DFT results

Calculations on the ionizing collision of an electron with a free NbH molecule yielding Nb + H⁺ + 2e with ωB97M-V//ωB97X-D3(BJ) (remark: not checked against measurements) yield a thermodynamic energy threshold E_thr at 0 K of 16.12 eV.
Calculations on the gas-phase EI fragmentation pathway LaCl3(PH3) + e⁻ → [LaCl3]⁺ + PH3 + 2e⁻ with B2GP-PLYP-D3(BJ)//ωB97X-D3(BJ) (remark: not checked against measurements) yield a thermodynamic energy threshold E_thr at 0 K of 10.92 eV.